Simulation summary

## interstitial H solute at the Σ9 symmetric tilt grain boundary with boundary plane (221) and tilt axis [1-10] in the CsCl-type phase of NiAl, areal solute density 4.06 atoms/nm²
r²SCAN results
remark: a lower structure may exist
shortest H-Ni distance: 1.60 Å
expansion normal to the boundary, relative to the clean one: 0.09 Å

## cubic Ni3Al (trinickel aluminide) (space group Pm-3m, #221), bound H–vacancy pair, with the vacancy on the Ni site,, H adjacent to 5 Ni
r²SCAN results
remark: run without spin, though r2SCAN would give the crystal moments
shortest H-Ni distance: 1.77 Å
distance of H from the nearest ideal Ni site (a vacated one): 1.68 Å

## twinned bicrystal of MnP-type NiSi with hydrogen in the interstices of its (011) twin boundary, areal solute density 3.01 atoms/nm²
r²SCAN results
shortest H-Ni distance: 1.65 Å
shortest H-Si distance: 1.83 Å
Bader charge of the H solute: -0.33 e
expansion normal to the boundary, relative to the clean one: 0.10 Å